Computed values

| Crystal | Space group | System | Method | ΔE_f [eV per atom] |
|---|---|---|---|---|
| Cu3Dy3Sb4 | I-43d | - | PBE | -0.7 |
| Lu2Ge2As2Se3 | P-3m1 | - | r²SCAN+D4 | -1.1 |
| PdKH2 | P4/mmm | - | r²SCAN | -0.3 |
| Mn5O8 | R-3m | - | r²SCAN+U | -1.9 |
| Ni2RuC6N6 | P-31m | - | r²SCAN | 0.2 |
| NbCuO3 | C2/m | without spin polarization | r²SCAN | -2.1 |
| MgLi5Ge2 | Pmmn | - | PBE | -0.3 |
| CoLiSbO4 | P4122 | - | r²SCAN+U | -1.7 |
| PbGe7Te8 | R3m | - | r²SCAN+rVV10 | -0.1 |
| ZnVF4 | Cmmm | - | r²SCAN+U | -2.8 |
| K3B12H12Cl | R-3m | - | r²SCAN | -0.5 |
| ScNaS2 | R-3m | - | r²SCAN+rVV10 | -2.0 |